When neutral Vac_Sb (site 4 of 4) in monoclinic ordered In0.5Al0.5As0.5Sb0.5 [Cm] (32-atom supercell, referenced to the pure elements) is calculated with rMS-RPBEl (remark: doubtful: it includes the strain energy of another functional's geometry), the formation enthalpy is 2.04 eV. When neutral Vac_Sc in cubic Sc6Sn2O [Fm-3m] (36-atom supercell, referenced to the pure elements) is calculated with LDA (remark: doubtful: it includes the strain energy of another functional's geometry), the formation enthalpy is 1.33 eV. We ran AM05 on Ti_Sc (14-fold site) in tetragonal Mg4Sc3Ag [P4/mmm] (1/12 substitution) and found that its near-Fermi-level density of states (DOS, window half-width ≈ 0.4 eV) is 0.887 states/eV per atom, its spin polarization P close to the Fermi level is -0.59 %, its total magnetic moment per cell is 0.354 μ_B and its maximum local spin moment is 0.909 μ_B. We ran BEEF-vdW on Cu_Ni (site 3 of 4) in rhombohedral Fe3CoNi4 [R3m] (Cu doping level: 25%) and found that its near-Fermi-level density of states (DOS, window half-width ≈ 0.4 eV) is 1.090 states/eV per atom, its spin polarization P close to the Fermi level is -35.30 %, its total magnetic moment per cell is 10.61 μ_B and its maximum local spin moment is 2.525 μ_B. We ran rev-vdW-DF2 on orthorhombic ordered BaMg0.25Zn0.75Ge [Imm2] and found that its computed band gap E_g is 0.00 eV. We ran LDA on hexagonal Y3IrCu2Al3 [P-62m] and found that its near-Fermi-level density of states (DOS, window half-width ≈ 0.4 eV) is 0.835 states/eV per atom. When the (100) orthorhombic Mn3Al2B2 surface [Cmmm] (7.1 Å thick) is calculated with WC, the net magnetic moment μ is 0.66 μ_B/atom. When Ti substituting for Zr (7-fold site) in Zr5Ge4 [P63/mcm] (1 in 20) is calculated with HSE06 (remark: doubtful: it includes the strain energy of another functional's geometry), the energy of substitution is 0.69 eV. When Fe_Co (site 3 of 3) in tetragonal Co3NiSi4 [P4/mmm] (Fe doping level: 16.7%) is calculated with LAK, the near-Fermi-level density of states (DOS, window half-width ≈ 0.4 eV) is 0.320 states/eV per atom, the spin polarization P close to the Fermi level is -34.42 %, the total magnetic moment per cell is 5.418 μ_B and the maximum local spin moment is 1.523 μ_B. When the (11-20) trigonal ZrGe2O6 surface [P-31m] (9.8 Å thick) is calculated with PBEsol, the E_vac − E_VBM is 7.54 eV. When Sn_Ni in β-NiAl (1/16 substitution) is calculated with HSE06, the near-Fermi-level density of states (DOS, window half-width ≈ 0.4 eV) is 0.263 states/eV per atom. We ran PBEsol on neutral Ti_Al in tetragonal TiAl2 [I4/mmm] (Ti-rich environment, 27 atoms per supercell) and found that its formation enthalpy is -0.84 eV. When tetragonal Ta2WC3 [I4/mmm] is calculated with MACE-MPA-0 (machine-learned potential) (remark: without LO-TO splitting), the highest Γ-point phonon frequency is 594 cm-1. We ran r²SCAN on P_O (site 1 of 3) in orthorhombic Ag2BiO3 [Pnn2] (1/12 substitution) and found that its energy of substitution is 2.39 eV. We ran r²SCAN on Re_Sc in B1 ScN (1/16 substitution) and found that its total magnetic moment per cell is 2 μ_B. When the (110) surface of MgY2F8 [C2/m] (11.0 Å film) is calculated with vdW-DF-cx, the E_vac − E_VBM is 7.75 eV. We ran PET-OMAD-S (machine-learned potential) on monoclinic LaCu2Ag2Si2 [P2/m] and found that its mixing energy relative to LaAg4Si2 and LaCu4Si2 in the Cmmm structure is 29.68 meV/atom. We ran SCAN+rVV10 on monoclinic Co3Cu3Ni2 [P2/m] and found that its net magnetic moment μ is 0.84 μ_B/atom. We ran optB88-vdW on monoclinic ordered Cd0.25Mg0.125Zn0.625Te [Cm] and found that its computed band gap E_g is 1.07 eV. We ran LDA on monoclinic RuBiO4 [P21/c] and found that its near-Fermi-level density of states (DOS, window half-width ≈ 0.4 eV) is 0.590 states/eV per atom. We ran HSE06 on the (0001) hexagonal NpBr3 surface [P63/m] (4.4 Å thick) and found that its conduction band minimum below the vacuum level is 3.02 eV. We ran LDA on Na substituting for Mg (site 1 of 3) in Mg3ZnO4 [Cm] (1 in 12) (remark: doubtful: it includes the strain energy of another functional's geometry) and found that its energy of substitution is 4.73 eV. We ran PET-OMat-S (machine-learned potential) on trigonal Ni2AgIn [P-3m1] and found that its softest optical mode frequency at q = 0 (negative if unstable) is -32.77 cm-1. We ran PBEsol+DMFT on hexagonal Ti3Ir2RhIn3 [P-62m] and found that its long-time d-shell moment in the paramagnet (maximum over sites) is 0.147 μ_B, its max. d-shell μ_inst is 1.589 μ_B and its mass enhancement m*/m is 1.150.